With r²SCAN, we obtain for Li₂RhGe₂ in R3̄m, #166 an electric field gradient V_zz at Ge of 11.0 ×10²¹ V/m², an EFG asymmetry parameter η at the Ge site of 0.00, an abs(C_Q) for Ge of 52.3 MHz and a highest ν_NQR(Ge) of 8.71 MHz. Calculations on SrAuScTe3 in Pnma with r2SCAN+rVV10 yield a conduction-band effective mass of 0.93 mₑ. Calculations on KSc(SeO₃)₂ in P6₃mc, #186 with r2SCAN shifted to the HSE06 gap yield a long-wavelength limit of the optical refractive index n_∞ of 1.78, an optical permittivity ε_opt of 3.18, a 589 nm refractive index of 1.81, a zero-frequency electronic birefringence Δn(0) of 0.160, a birefringence at a wavelength of 589 nm of 0.172 and a V_d of 38. Calculations on Ba2Ga3Ge in Fmmm with r²SCAN (remark: metallic, and in good metals electrons carry most of the heat) yield a Pugh ratio (K/G) of 1.20, a longitudinal acoustic velocity of 4.19 km s⁻¹, a transverse sound velocity of 2.63 km s⁻¹, a Debye-averaged speed of sound of 2.90 km s⁻¹, a Debye temperature θ_D of 283 K and a κ_L,min of 0.57 W/(m·K).